Computed values

Calculations on Nb₃VO₁₀ (space group P1) (-1.6% biaxial strain in the (001) plane) with DFT (PBEsol) yield a theoretical smallest direct gap of 2.166 eV.

With HISS, we obtain for ordered TaNiAl₀.₅In₀.₅ (space group P-4m2) (on the lattice of Ta2Pt2AlIn) a theoretical energy band gap of 0.38 eV.

With DFT (PBEsol), we obtain for Sr4MgZn3Ge4 (space group C2/c) a polycrystalline P-wave velocity of 4.387 km s⁻¹, an isotropic aggregate VS of 2.700 km s⁻¹ and a ΘD (elastic) of 305.9 K.

With DFT (LDA), we obtain for MnAl6Ge2 (space group P-62m) a formation enthalpy of -0.10 eV/atom.